{"formula": "vacuum-separated HfO2 (001) slab containing 6 cation planes and constructed from the antipolar orthorhombic structure (space group Pbca)", "case": "indexed on a 10.0 × 5.2 × 5.0 Å cell, bare, doped with 1 Ti for Hf per 52 Å² cell, dopants in the second cation layer", "xc": "r²SCAN+rVV10", "remark": "not checked against measurements", "energy to dissolve rutile TiO2 in the host and precipitate monoclinic HfO2 [eV per Ti]": 0.299, "vacuum-level step change ΔΔE_vac (doped minus undoped, dopant side minus opposite side) [eV]": -0.20}